Simulation summary

1. tetragonal intermetallic ScNiAl2 (P4/mmm): DFT-PBEsol (remark: doubtful: the cell and its end members may not have kept one structure) alloy formation enthalpy from the Pm-3m parent compounds ScAl and NiAl 137.1 meV per atom
2. cubic intermetallic ScNi3Al4 (Im-3m): DFT-r2SCAN (remark: doubtful: it includes the strain energy of another functional's geometry) alloy formation enthalpy from the Pm-3m parent compounds ScAl and NiAl 341.8 meV per atom
3. Sc3NiAl4 (Im-3m): DFT-PBEsol (remark: doubtful: the cell and its end members may not have kept one structure) alloy formation enthalpy from the Pm-3m parent compounds ScAl and NiAl 180.0 meV per atom